We ran HSE06-D3(BJ)//r2SCAN+rVV10 on the ligand transfer F* + HI → I* + HF, which hands I to a top Al atom (originally bonded to 5 F) on alpha-AlF3(11-20) (1.39 nm² cell) (remark: not checked against measurements) and found that its energy of the most strongly bound state found (relative to the separated reactants) is -1.00 eV and its reaction energy (from the most strongly bound state found to the separated products) is 1.17 eV. We ran hybrid DFT (HSE06) on a substitutional Se dopant adjacent to Ni at an interstitial site in diamond cubic Si (net spin 0 μB at charge +2 and 1 μB at charge +1) (remark: such values missed their lab check) and found that its emission width at 0 K (electron capture at charge +2) is 0.07 eV and its emission width at 0 K (hole capture at charge +1) is 0.07 eV. We ran optB88-vdW//rev-vdW-DF2 on MoCl5* ⟶ MoCl4* + Cl* on a 7.4 nm⁻² Cl-precovered, Si-terminated Mo3Si(110) surface (1.35 nm² cell) (remark: the same calculation in rev-vdW-DF2 missed its lab check on clean surfaces' barriers; the layer rearranges into a higher form than its reference, and a lower one may exist) and found that its activation barrier from the adsorbed reactant is 1.15 eV and its energy of the transition state relative to the gas-phase reactant is 0.15 eV. We ran DFT (PBEsol) on the band of the Si-O stretch of O bonded to two Hf and Si (mixed with the skeletal bend at Si bonded to three C and O; one mode per cell) at the reacting site after the step SiMe3Cl → SiMe3* + Cl* on bare monoclinic HfO2(-111) (1.3 nm² cell) (remark: such values missed their lab check in r2SCAN+rVV10; the product may have lower forms) and found that its harmonic wavenumber is 847 cm-1. When P on Si's site next to Ti on Hf's site in HfSiO4 (I41/amd) (charge -2, spin 1/2, about C1 symmetry, nucleus: Si with 4 O at 1.62 to 1.63 Å, 3.46 Å from the atom with the most spin) is calculated with PBEsol on HSE06 geometries (remark: the isotropic part lacks core polarization), the isotropic ²⁹Si hyperfine coupling a is -9.82 MHz and the axial ²⁹Si hyperfine coupling b (A∥ = a + 2b) is -0.70 MHz. When HF2⁻ attack, with NH4⁺, on the Si-Si bond of SiF-Si in water, at a corner site of a ten-atom Si cluster capped with H that models a Si(111) surface (3 further explicit waters, etchant at 1 mol/L, its parts already together, associative path) is calculated with r2SCAN-D4/SMD//B3LYP-D4 (remark: this method missed its lab check; the change with temperature is unreliable), the log10 of the Eyring rate per bond in s⁻¹ (80 °C, 1 mol/L of preassociated etchant) is -1.7. When Br on Te's site in 2H-MoTe2 (P63/mmc) is calculated with DD-RSH-CAM (remark: this method missed its lab check), the transition level above valence band (+1/0) is 0.71 eV, the transition level below conduction band (+1/0) is 0.43 eV, the transition level above valence band (0/-1) is 1.01 eV and the transition level below conduction band (0/-1) is 0.13 eV. When Gd-doped polar orthorhombic HfO2 (Pca2₁) with Gd on 6.25% of cation sites and charge-compensating vacancies on 1.56% of O sites ((111) film at +2% biaxial strain, one quasi-random Hf30Gd2O63 cell, uniform polarization reversal through the tetragonal structure) is calculated with HSE06 on r2SCAN+rVV10 geometries (remark: not checked against measurements; the tetragonal structure is no minimum here, so the path may pass by others), the switching barrier is 55.3 meV per formula unit. We ran RPBE//rev-vdW-DF2 on Hf(cyclo[C(CH2)CHCHCHCH])(CH3O)(MeCp)(CH3) adsorbed on Hf/N-terminated HfN(100) (remark: the same calculation in rev-vdW-DF2 missed its lab check; an adsorbate's ring lies on the surface, and has nearly left its metal) and found that its formation energy (against Hf(s), CH4(g), H2O(g) and H2(g)) is 13.63 eV. When Ru replacing Mg in MgAl2O4 spinel (Fd-3m, no. 227) is calculated with r2SCAN with HSE06 band edges (remark: less sure for a partly filled d or f shell; a charge may not be stable; an unsure finite-size correction; the carriers may be the host's own; the host's gap may be too narrow), the transition level above valence band (+4/+3) is 0.09 eV and the transition level below conduction band (+4/+3) is 7.09 eV. We ran harmonic transition-state theory on r2SCAN+rVV10//rev-vdW-DF2 on the reaction cyclo[CH(SiCl2)CHCHCHCH]* → cyclo[CH(SiCl)CHCHCHCH]* + Cl* on Mo/Si-terminated tetragonal MoSi2(110) (remark: the same calculation in rev-vdW-DF2 missed its lab check on barriers) and found that its log10 of the forward rate constant in s⁻¹ (200 °C) is 11.9, its log10 of the forward rate constant in s⁻¹ (300 °C) is 12.0, its log10 of the forward rate constant in s⁻¹ (400 °C) is 12.1 and its log10 of the backward rate constant in s⁻¹ (300 °C, per site at unit coverages) is 11.2. When Fe hopping between interstitial positions in Mo2C (Pbcn, no. 60) (axes a < c < b) is calculated with optB86b-vdW on r2SCAN geometries, the magnetic moment of Fe (in the lowest state) is 0.3 μB. We ran HSE06-D3(BJ) on the band of the symmetric Si-Cl stretch of Cl bonded to Si (one mode per cell) at the reacting site after the step O-SiMe3* + SiCl4 → O-SiCl3* + SiMe3Cl (earlier: SiMe3(NMe2) binds at O-H and loses NMe2 as HNMe2) on α-cristobalite SiO2(101) with 4.9 single silanols per nm² (1.6 nm² cell) (remark: such values missed their lab check in r2SCAN+rVV10; the product may have lower forms; less sure, as it couples to atoms that were held) and found that its harmonic wavenumber is 460 cm-1. When F replacing O adjacent to H at an interstitial site in sapphire (Al2O3) (net spin 0 μB at charge +2 and 1 μB at charge +1, in a metastable form at charge +2) is calculated with hybrid DFT (HSE06) (remark: one charge is never the lowest (negative U); the pair isn't bound at some charges), the mass-weighted displacement ΔQ between the charge states (+2/+1) is 2.32 amu^½ Å and the largest displacement of an atom between the charge states (+2/+1) is 0.99 Å. When the reaction Pt(CH3)2(CO)2* → Pt(CH2)(CH3)(CO)2* + H* on Si-terminated PtSi(011) (axes b < a < c) precovered with 3.8 N(CH3)2 per nm² (1.58 nm² cell) is calculated with rev-vdW-DF2 (remark: this method missed its lab check on clean surfaces' barriers), the activation barrier from the adsorbed reactant is 1.32 eV, the energy of the transition state relative to the gas-phase reactant is 0.59 eV and the energy of the transition state less that on the clean surface, both relative to the gas is 1.27 eV. When the gas-phase abstraction Mo(PhMe)2 + CH3 → Mo(cyclo[C(CH2)CHCHCHCHCH])(PhMe) + CH4 is calculated with transition-state theory with Eckart tunneling on ωB97M-V//ωB97X-D3(BJ) (remark: not checked against measurements), the log10 of the rate constant in cm³ molecule⁻¹ s⁻¹ (100 °C, high-pressure limit) is -19.4, the log10 of the rate constant in cm³ molecule⁻¹ s⁻¹ (200 °C, high-pressure limit) is -18.3, the log10 of the rate constant in cm³ molecule⁻¹ s⁻¹ (300 °C, high-pressure limit) is -17.4 and the log10 of the rate constant in cm³ molecule⁻¹ s⁻¹ (400 °C, high-pressure limit) is -16.7. We ran RPBE on r2SCAN geometries on Pd diffusing by the vacancy mechanism in TiSi2 (Cmcm, no. 63) (on Si's site, paired with a vacancy of Si, axes a < c < b) (remark: not checked against measurements; activation energies built on it missed their lab check) and found that its migration barrier (within the (010) plane) is 1.07 eV, its upper bound on the migration barrier (in all three dimensions) is 2.31 eV and its top of the highest hop in which the guest moves (above the lowest guest-vacancy pair) is 1.07 eV. We ran vdW-DF2 on an ethanethiol molecule adsorbed on the clean (100) surface of ZrN (coverage 0.73 per nm², intact) and found that its shortest bond from adsorbate S to surface Zr is 2.90 Å. When the reaction O-H* + GaMe2(OiPr) → O-GaMe(OiPr)* + CH4 (first ligand exchange) on hydroxylated (010) surface of β-Ga2O3 with terminal and bridging OH densities of 5.8 and 5.8 nm⁻², respectively (1.37 nm² cell) is calculated with RPBE//r2SCAN+rVV10 (remark: not checked against measurements), the adsorption energy before reaction (negative if bound) is 0.05 eV and the reaction energy (from the separated reactants to the separated products, at the best site found) is -1.08 eV. When Au dissolved in Nb2N (P-31m, no. 162) (rich limits set by the pure elements or spontaneous vacancies, ignoring other compounds) is calculated with PBEsol on r2SCAN geometries (remark: the same calculation in r2SCAN missed its lab check), the equilibrium activation energy of diffusion by Nb vacancies, from its most stable site (Nb-rich) is 6.11 eV and the equilibrium activation energy of diffusion by Nb vacancies, from its most stable site (N-rich) is 4.50 eV. We ran r2SCAN+rVV10 on the band of the bend of OH bonded to two Zr (the 2nd highest in wavenumber of 4 such; 3 modes per cell) at the reacting site after the step O-H* + HfCl4 → O-HfCl3* + HCl on hydroxylated monoclinic ZrO2(001), with 7.5 bridging OH per nm² (1.1 nm² cell) (remark: such values missed their lab check in r2SCAN+rVV10; the product may have lower forms) and found that its harmonic wavenumber (intensity-weighted mean) is 739 cm-1 and its harmonic wavenumber with D in place of H is 575 cm-1. When an In atom (with a share of the trapped electrons; neighbours O at 2.23, 2.31 and 2.32 Å; nearest metal Zn at 3.07 Å; 4.09 Å from the defect) at interstitial H (charge -1; as a hydroxyl; nearest metals Zn at 2.3 Å, In at 2.5 Å, Zn at 2.6 Å, In at 2.8 Å and In at 2.8 Å) in non-crystalline In–Ga–Zn oxide with [In]:[Ga]:[Zn] = 2:1:3 is calculated with LAK ΔSCF on r2SCAN geometries (remark: not checked against measurements; a learned potential made the glass; it may ionize in a larger cell; metals trap two of the electrons, and in HSE06 such forms are almost never as stable as charge +1; without the cell's charged background, about 0.2 eV higher per unit of positive charge), the core-level In 3d binding-energy shift (relative to its element's mean in the defect-free film) is -0.70 eV. When an In atom (bonded to 5 O; to 6 O without the defect; 2.45 Å from the defect) at an O vacancy (charge +2; the missing O was bonded to 4 In; nearest metals In at 2.2 Å, In at 2.4 Å, In at 2.5 Å, In at 2.8 Å and Zn at 3.3 Å) in amorphous In-Ga-Zn oxide (In:Ga:Zn = 3:1:1) is calculated with DFT (r2SCAN) (remark: such values missed their lab check, which had only other elements; a learned potential made the glass; includes a lasting rearrangement of the glass), the quadrupole coupling C_Q of ¹¹⁵In is -228 MHz and the field-gradient asymmetry η is 0.86. We ran optB88-vdW on rev-vdW-DF2 geometries on an ordered monolayer of the thiol C12H10S (R-SH → RS* + ½ H2, R = biphenyl-4-yl) on bare Ir(111) (4.49 molecules per nm², 2 per cell) (remark: not checked against measurements; a thicker slab probably binds a little more strongly) and found that its reaction energy per molecule (from the uncoated surface and the gas, negative if favourable) is -2.23 eV.